Q: What does r²SCAN+rVV10 give for P_{C} (next to 6 Ta) in Ta₄HfC₅ (C2/m, No. 12) (1 in every 15 substituted)?
A: The electronic density of states near the Fermi level (within about 0.4 eV) is 0.277 states/eV per atom.